Computed values

Fr4KCl5 (Immm)
functional: r2SCAN+rVV10 shifted to the HSE06 gap
threshold energy for direct absorption of 1 per micrometer: 5.77 eV
calculated E_onset − Eg: 0.16 eV
threshold energy for direct absorption of 10 per micrometer: 6.59 eV
direct-transition absorption coefficient α(589 nm): 0.00 per μm
η_max of an ideal 0.5 μm thick solar cell (direct transitions only): 0.0 %

Cs3HClF (P21/m)
functional: r2SCAN+rVV10 shifted to the HSE06 gap
threshold energy for direct absorption of 1 per micrometer: 4.36 eV
calculated E_onset − Eg: 0.09 eV
threshold energy for direct absorption of 10 per micrometer: 4.55 eV
direct-transition absorption coefficient α(589 nm): 0.00 per μm
η_max of an ideal 0.5 μm thick solar cell (direct transitions only): 0.0 %

RaZrV2O8 (P-3m1)
functional: r2SCAN shifted to the HSE06 gap
threshold energy for direct absorption of 1 per micrometer: 4.81 eV
calculated E_onset − Eg: 0.26 eV
threshold energy for direct absorption of 10 per micrometer: 4.90 eV
direct-transition absorption coefficient α(589 nm): 0.00 per μm
η_max of an ideal 0.5 μm thick solar cell (direct transitions only): 0.0 %

MgSnP2O7 (P21/c)
functional: r2SCAN shifted to the HSE06 gap
threshold energy for direct absorption of 1 per micrometer: 4.87 eV
calculated E_onset − Eg: 0.12 eV
threshold energy for direct absorption of 10 per micrometer: 4.87 eV
direct-transition absorption coefficient α(589 nm): 0.00 per μm
η_max of an ideal 0.5 μm thick solar cell (direct transitions only): 0.0 %

SrCaGe2O6 (C2/c)
functional: r2SCAN shifted to the HSE06 gap
threshold energy for direct absorption of 1 per micrometer: 5.03 eV
calculated E_onset − Eg: 0.30 eV
threshold energy for direct absorption of 10 per micrometer: 6.10 eV
direct-transition absorption coefficient α(589 nm): 0.00 per μm
η_max of an ideal 0.5 μm thick solar cell (direct transitions only): 0.0 %

Rb2GeB4O9 (P21)
functional: r2SCAN shifted to the HSE06 gap
threshold energy for direct absorption of 1 per micrometer: 6.66 eV
calculated E_onset − Eg: 0.63 eV
threshold energy for direct absorption of 10 per micrometer: 7.96 eV
direct-transition absorption coefficient α(589 nm): 0.00 per μm
η_max of an ideal 0.5 μm thick solar cell (direct transitions only): 0.0 %

Tl2CaGeBr6 (R3)
functional: r2SCAN+rVV10 shifted to the HSE06 gap
threshold energy for direct absorption of 1 per micrometer: 4.07 eV
calculated E_onset − Eg: 0.14 eV
threshold energy for direct absorption of 10 per micrometer: 4.21 eV
direct-transition absorption coefficient α(589 nm): 0.00 per μm
η_max of an ideal 0.5 μm thick solar cell (direct transitions only): 0.0 %

C15H13BrO4 (P-1)
functional: r2SCAN+rVV10 shifted to the HSE06 gap
threshold energy for direct absorption of 1 per micrometer: 4.95 eV
calculated E_onset − Eg: 0.06 eV
threshold energy for direct absorption of 10 per micrometer: 5.09 eV
direct-transition absorption coefficient α(589 nm): 0.00 per μm
η_max of an ideal 0.5 μm thick solar cell (direct transitions only): 0.0 %